r2SCAN gives B3MnRe6 in P63mc, no. 186 a magnetic moment of 0.0 μ_B/atom.